DFT results

Compound & Symmetry & Case & Functional & Remark & Conduction-band effective mass [m_0] \\
\hline
MgCu$_{2}$SiSe$_{4}$ & Pmn2$_{1}$ & -1.5% uniaxial strain along [100] & DFT (r2SCAN) & - & 0.17 \\
BaCdBiF & P4/nmm & - & DFT (r2SCAN) & - & 0.18 \\
Mg$_{2}$CdZn$_{3}$O$_{6}$ & Cm & -2.25% uniaxial strain along [001], other dimensions held & vdW-DF-cx & - & 0.21 \\
LaLuO$_{3}$ & P3m1 & - & rSCAN & doubtful & 1.23 \\
Na$_{2}$ZnSiO$_{4}$ & Pc & - & revPBE & - & 0.43 \\
PbZnI$_{4}$ & P3m1 & on the lattice of PbCdI4 & optB88-vdW+U & - & 0.54 \\
ordered Cd$_{0.5}$Zn$_{0.5}$SnO$_{3}$ & R3 & +1.5% biaxial strain in the (10-10) plane & DFT-LDA & - & 0.18 \\
Pb$_{2}$TiSnO$_{6}$ & Amm2 & +4.5% shear strain between [001] and [010] & DFT (PBE) & - & 0.43 \\